First-principles data

When an O atom (bonded to 3 Hf at 1.95 to 2.19 Å; 2.3 Å from the defect's centre; 3.9 Å into the amorphous HfO2 from the electrode's outer plane) at interstitial O (1.7 Å into the amorphous HfO2 from the electrode's outer plane) in a stack of amorphous HfO2 layer between (001)-oriented TiN electrodes is calculated with r2SCAN ΔSCF (remark: atoms' shifts narrowly missed their lab check; one small model of the interface; the stack has a lower, rebuilt form; includes a wider rearrangement of the stack; atoms move off their sites), the core-level O 1s binding-energy shift (relative to the same atom without the defect) is -0.44 eV. When an O atom (bonded to 2 Si at 1.56 to 1.75 Å with an angle of 161°; 2.3 Å from the defect's centre; 4.9 Å into the amorphous SiO2 from the interface) at interstitial H (charge -1; 5.3 Å into the amorphous SiO2 from the interface) in a stack of SiO2 on Si(001) under 1.5% biaxial tension is calculated with r2SCAN ΔSCF on HSE06 geometries (remark: atoms' shifts narrowly missed their lab check; one small model of the interface), the core-level O 1s binding-energy shift (relative to the same atom without the defect) is -2.74 eV. We ran HSE06 ΔSCF on r2SCAN geometries on an O atom (neighbours Ga at 1.90 Å (which has 4 O), In at 2.22 Å (6 O), In at 2.32 Å (6 O)) in amorphous indium gallium zinc oxide with an atomic ratio of In:Ga:Zn = 3:1:1 (undefected host, quenched structure no. 4) (remark: not checked against measurements; a learned potential made the glass) and found that its core-level O 1s binding-energy shift (relative to its element's mean in the defect-free film) is -0.48 eV. We ran HSE06 ΔSCF on r2SCAN geometries on an O atom (of a hydroxyl; neighbours Ga at 1.89 Å (which has 4 O), Ga at 2.00 Å (5 O); H at 0.973 Å; 0.97 Å from the defect) at an O vacancy holding two H (charge +2; as one H on metal and a hydroxyl; the missing O was bonded to 4 Ga; nearest metals Ga at 1.8 Å, Ga at 2.0 Å, Ga at 2.2 Å, Ga at 2.2 Å and Ga at 3.3 Å) in amorphous In-Ga-O with In:Ga = 1:2 (remark: a learned potential made the glass; without the cell's charged background, about 0.2 eV higher per unit of positive charge) and found that its core-level O 1s binding-energy shift (relative to its element's mean in the defect-free film) is 1.97 eV. When an O atom (bonded to 4 Al at 1.75 to 2.28 Å; 2.1 Å from the defect's centre; 5.5 Å into the amorphous Al2O3 from the interface) at an O vacancy (charge +2; 4.4 Å into the amorphous Al2O3 from the interface) in a stack of a-Al2O3/a-SiO2 stack is calculated with HSE06 ΔSCF (remark: atoms' shifts narrowly missed their lab check; one small model of the interface; includes a wider rearrangement of the stack; not converged with the cell's size), the core-level O 1s binding-energy shift (relative to the same atom without the defect) is 1.06 eV. When a Pt substitutional on Ga in InGaZnO4 [P2/m] (Ga and Zn ordered in rows, charge -1, atom: O with 1 Ga at 1.81 Å, 2 Zn at 1.98 to 2.23 Å and 1 Pt at 2.03 Å, 2.0 Å from the defect) is calculated with HSE06 ΔSCF on r2SCAN geometries (remark: such values missed their lab check), the core-level O 1s binding-energy shift (relative to the same site in the perfect crystal) is -0.64 eV and the core-level O 1s binding-energy shift (relative to the mean over O's sites in the perfect crystal) is -0.37 eV. We ran r2SCAN ΔSCF on r2SCAN+rVV10 geometries on an O atom (in C4H10AlO; bonded to C and Al; accepting an H bond from O) of the adsorbed product of the step O-H* + AlMe2(OiPr) → O-AlMe(OiPr)* + CH4 on (101) face of alpha-cristobalite SiO2 carrying 4.9 hydroxyls per square nanometre as single silanols (surface coverage 0.61 nm⁻²) (remark: not checked against measurements; the product may have lower forms) and found that its core-level O 1s binding-energy shift (relative to O bonded to C and Al in gaseous AlMe2(OiPr)) is -0.06 eV, its initial-state part of the O 1s shift (relative to O bonded to C and Al in gaseous AlMe2(OiPr)) is 0.55 eV and its final-state (screening) part of the O 1s shift (relative to O bonded to C and Al in gaseous AlMe2(OiPr)) is -0.61 eV. When an O atom (bonded to 1 O at 1.48 Å and 3 Hf at 2.18 to 2.66 Å; 5.3 Å from the defect's centre; 4.0 Å into the amorphous HfO2 from the interface) at an O vacancy with added 2 F (charge +2; 0.9 Å into the amorphous HfO2 from the interface) in a stack of amorphous HfO2 on amorphous InGaZnO4 is calculated with HSE06 ΔSCF (remark: atoms' shifts narrowly missed their lab check; one small model of the interface; includes a wider rearrangement of the stack; atoms move off their sites; the band offset between the layers probably has the wrong sign), the core-level O 1s binding-energy shift (relative to the mean line inside the amorphous InGaZnO4 without the defect) is 1.93 eV. We ran r2SCAN ΔSCF on HSE06 geometries on an O atom (bonded to 2 Si at 1.65 Å with an angle of 147°; 4.2 Å from the defect's centre; 0.2 Å into the Si0.75Ge0.25 from the interface) at interstitial H (charge -1; 0.2 Å into the amorphous SiO2 from the interface) in a stack of SiO2/Si0.75Ge0.25(001) system with the in-plane lattice parameter fixed to that of Si (remark: atoms' shifts narrowly missed their lab check; one small model of the interface; the alloy is an ordered stand-in) and found that its core-level O 1s binding-energy shift (relative to the same atom without the defect) is -0.37 eV. We ran r2SCAN ΔSCF on a Sr-site vacancy in tetragonal SrTiO3 [I4/mcm] (charge -2, atom: O with 2 Ti at 1.91 to 1.95 Å and 3 Sr at 2.61 to 2.78 Å, 2.9 Å from the defect) (remark: such values missed their lab check) and found that its core-level O 1s binding-energy shift (relative to the same site in the perfect crystal) is 0.08 eV, its core-level O 1s binding-energy shift (relative to the mean over O's sites in the perfect crystal) is 0.07 eV, its initial-state part of the O 1s shift (relative to the same site in the perfect crystal) is 0.08 eV and its final-state (screening) part of the O 1s shift (relative to the same site in the perfect crystal) is 0.00 eV. We ran r2SCAN ΔSCF on the O atom (of those within 4 Å) whose 1s level changes most at an O vacancy (charge 0) in amorphous indium gallium zinc oxide with an atomic ratio of In:Ga:Zn = 1:2:1 (remark: not checked against measurements; a learned potential made the glass; some sites include a lasting rearrangement of the glass) and found that its core-level O 1s binding-energy shift (relative to its element's mean in the defect-free film, mean over 16 sites) is -0.22 eV, its core-level O 1s binding-energy shift (relative to its element's mean in the defect-free film, lowest of 16 sites) is -1.14 eV, its core-level O 1s binding-energy shift (relative to its element's mean in the defect-free film, highest of 16 sites) is 0.63 eV, its scatter (1σ) of the core-level O 1s binding-energy shift (over 16 sites) is 0.60 eV, its core-level O 1s binding-energy shift (relative to its element's mean in the defect-free film, mean over the 4 sites where it's bonded to 2 Ga and 1 Zn) is 0.12 eV and its core-level O 1s binding-energy shift (relative to its element's mean in the defect-free film, mean over the 4 sites where it's bonded to 1 In, 1 Ga and 1 Zn) is -0.80 eV. When an O atom (of a hydroxyl; neighbours Ga at 2.06 Å (which has 5 O), In at 2.12 Å (5 O), Zn at 2.21 Å (4 O); H at 0.980 Å; 0.98 Å from the defect) at interstitial H (charge -1; as a hydroxyl; nearest metals In at 2.5 Å, Zn at 2.6 Å, Ga at 2.6 Å, In at 2.6 Å and In at 3.0 Å) in amorphous indium gallium zinc oxide with an atomic ratio of In:Ga:Zn = 2:1:1 is calculated with LAK ΔSCF on r2SCAN geometries (remark: a learned potential made the glass; it may ionize in a larger cell; metals trap two of the electrons, and in HSE06 such forms are almost never as stable as charge +1; includes a lasting rearrangement of the glass; without the cell's charged background, about 0.2 eV higher per unit of positive charge), the core-level O 1s binding-energy shift (relative to its element's mean in the defect-free film) is 1.37 eV. When an O atom (neighbours Ga at 1.98 Å (which has 4 O), Ga at 2.09 Å (4 O), In at 2.14 Å (6 O), In at 2.28 Å (5 O); 2.52 Å from the defect) at an O vacancy holding two H (charge 0; as two H on metals; the missing O was bonded to 1 In and 3 Ga; nearest metals Ga at 2.1 Å, Ga at 2.1 Å, In at 2.3 Å, Ga at 2.8 Å and In at 3.5 Å) in amorphous In-Ga-O with In:Ga = 1:5 is calculated with HSE06 ΔSCF on r2SCAN geometries (remark: not checked against measurements; a learned potential made the glass), the core-level O 1s binding-energy shift (relative to its element's mean in the defect-free film) is -0.59 eV. We ran LAK ΔSCF on r2SCAN geometries on an O atom (of a hydroxyl; neighbours Zn at 1.89 Å (which has 4 O), Zn at 1.94 Å (4 O), In at 2.29 Å (6 O); H at 1.002 Å; 1.0 Å from the defect) at interstitial H (charge -1; as a hydroxyl; nearest metals Zn at 2.6 Å, Zn at 2.6 Å, Ga at 2.6 Å, Ga at 2.6 Å and In at 2.9 Å) in amorphous In-Ga-Zn oxide (In:Ga:Zn = 1:1:2) (remark: a learned potential made the glass; metals trap two of the electrons, and in HSE06 such forms are almost never as stable as charge +1; includes a lasting rearrangement of the glass; without the cell's charged background, about 0.2 eV higher per unit of positive charge) and found that its core-level O 1s binding-energy shift (relative to its element's mean in the defect-free film) is 1.25 eV. When an O atom (neighbours Zn at 1.98 Å (which has 4 O), In at 2.10 Å (6 O), In at 2.15 Å (6 O), In at 2.28 Å (6 O)) in amorphous In-Ga-Zn oxide (In:Ga:Zn = 5:1:6) (defect-free, quenched sample 3) is calculated with LAK ΔSCF on r2SCAN geometries (remark: not checked against measurements; a learned potential made the glass), the core-level O 1s binding-energy shift (relative to its element's mean in the defect-free film) is -0.22 eV. When an O atom (in OH; bonded to H, and to Ir of the surface) of reacted EtCOOH (split into C3H5O (on Ir and O) and OH (on Ir)) on Ir(111)-(2×2) with 0.25 ML of O in fcc sites (surface coverage 0.98 nm⁻²) is calculated with r2SCAN ΔSCF on r2SCAN+rVV10 geometries (remark: not checked against measurements; other products may be lower), the core-level O 1s binding-energy shift (relative to O bonded to H and C in gaseous EtCOOH, after adding the adsorbate-free surface's work function) is -4.71 eV, the initial-state part of the O 1s shift (relative to O bonded to H and C in gaseous EtCOOH, after adding the adsorbate-free surface's work function) is -0.51 eV and the final-state (screening) part of the O 1s shift (relative to O bonded to H and C in gaseous EtCOOH, after adding the adsorbate-free surface's work function) is -4.20 eV.